Calculated properties

According to r²SCAN, CdCr2VO6 [R3, No. 146] (ordered, space group R3, 100% unlike pairs) has an atomic volume of 10.4 Å³ per atom.

According to PET-OMAD-S (machine-learned potential), Sc2TaCo [Imm2, No. 44] (+2% isotropic strain within the (010) plane) has an atomic volume of 18.1 Å³ per atom.

At the PBEsol+D3(BJ) level, C12H8AgN5O3 [C2, No. 5] (at 4 gigapascals) shows a theoretical Eg^dir of 1.255 eV.

According to MACE-MPA-0 (machine-learned potential), Co2Ag3Cu3 [Amm2, No. 38] (+4.5% [010]/[001] shear strain) has a strain-induced change in total energy of 5.660 meV per atom and a σ_shear of 2.824 GPa.